{"formula": "ordered K0.8Na0.2Cl(1 0 0) slab", "sg": "C2/m, #12", "case": "d_slab = 12.8 Å", "xc": "HSE06 hybrid DFT", "ionization energy [eV]": 5.8}
{"formula": "BiSrO2I(1 0 0) slab", "sg": "Cmcm, #63", "case": "d_slab = 5.9 Å", "xc": "r2SCAN meta-GGA", "ionization energy [eV]": 6.6}